formula; space group; case; method; remark; result
ErFe2Co3; P6/mmm, No. 191; -; r2SCAN; -; compression modulus 148 GPa
Li17RhTa18O36; P-3m1, No. 164; -; r2SCAN; -; "shear modulus 108 GPa; E-modulus 268 GPa"
Na3CuO2; Ibam, No. 72; start: r²SCAN; G0W0@r²SCAN; -; "lowest direct QP gap from one-shot GW starting from r2SCAN 3.02 eV; difference between the direct and fundamental band gaps (G0W0 from r2SCAN) 0.12 eV"
cuspidine-type Gd4Ga2O9; -; -; HSE06; -; mean atomic volume 15 Å3/atom
Ca2RuO4; Pbca, No. 61; -; r2SCAN; -; "theoretical density 4.56 g/cm^3; decomposition energy ΔEd (compound minus competing phases) 21 meV per atom; cohesive energy of the solid 5.50 eV atom⁻¹"
TaFeP(210) slab; Pnma, No. 62; nonmagnetic calculation; r2SCAN; -; surface energy σ 2.4 J m⁻²
Sc8Se3S4; C2/m, No. 12; -; r²SCAN+rVV10; -; compression modulus 91 GPa
In15VSe16S8; Cm, No. 8; -; HSE06; -; computed band gap Eg 2.3 eV
MgNb2Al4; I4/mmm; -; r2SCAN; -; enthalpy of formation -0.2 eV atom⁻¹
4M-YSeF; -; -; r²SCAN+rVV10; -; "elongation of the Wulff polyhedron 1.06; degree of flatness of the equilibrium particle shape 1.126; Wulff area ratio A_{hkl}/A_total for the dominant form 52 %; ⟨γ⟩_Wulff 0.75 J m⁻²; formation energy of a 5 nm nanoparticle -3.088 eV atom⁻¹; sphericity of the equilibrium crystal shape 0.88"
cubic perovskite SrGeO3; -; -; HSE06 (on a learned potential's structures, which DFT didn't relax again where its forces were small, with any size correction from that potential's own relaxations, and in HSE06's lattice); -; HSE06 diffusion barrier for interstitial hydrogen along the most favourable path 0.293 eV
Sr2SeS; R-3m; -; G0W0 with the Bethe-Salpeter equation (from r²SCAN); estimated for the indirect exciton, with the direct one at 4.37 eV, and with another exciton's binding energy; computed optical bandgap at the G0W0/BSE level 3.82 eV
ferroelectric LiTaO3; R3c; -; r2SCAN; -; "separation between the self-trapped electron level and the bottom of the conduction band 0.90 eV; stabilization energy due to electron self-trapping 0.18 eV; depth of the self-trapped electron level on Ta 0.90 eV"
A15 Zr3Sn(100) slab; Pm-3n, No. 223; -; r2SCAN; -; vacuum work function 3.6 eV
LiNb2O5; Cmcm, No. 63; -; r2SCAN; -; mean atomic volume 13 Å3/atom
ScNbP; Pnma, No. 62; -; LDA; -; compression modulus 160 GPa
Nb3Cr3N; Fd-3m; (331) surface, no spin; PBEsol; -; surface energy σ 3.1 J m⁻²
SbAsSe3; Pnma, No. 62; substitutional vanadium on the As site; the study of a defect in HSE06 (with r²SCAN+rVV10's lattice and size correction); -; "depth of the defect donor level from the conduction band edge (HSE06 hybrid functional) 0.98 eV; HSE06 acceptor ionisation energy of the defect, measured from the top of the valence band 0.67 eV; min(ET − EV, EC − ET) for the deepest defect level in HSE06 0.32 eV"
MgCd4S5(210) slab; I-4, No. 82; -; r²SCAN+rVV10; -; surface energy σ 0.6 J m⁻²
Y3SnSe2; C2/m, No. 12; -; RPBE; -; ΔE_N (RPBE) -0.05 eV
NdDy3; P6_3/mmc, No. 194; -; r²SCAN+rVV10; -; "theoretical density 8.06 g/cm^3; N(EF) 1.18 per eV per atom"
orthorhombic MgGeN2; Pna21; (100) surface; the study of adsorption in HSE06 (starting from r²SCAN's structures); -; "HSE06 adsorption energy of O 1.45 eV; HSE06 adsorption energy of S -0.50 eV; oxygen adsorption energy minus sulfur adsorption energy with the HSE06 hybrid functional 1.95 eV"
alpha-Y2TiO5; -; Zn_{i}; r²SCAN, against HSE06's band edges; -; "donor ionization energy 1.66 eV; acceptor transition level relative to the valence band maximum 4.56 eV; min(ET − EV, EC − ET) for the deepest defect level 1.66 eV"
SrRh4As2; P42/mnm; (211) surface; r2SCAN; -; vacuum work function 3.9 eV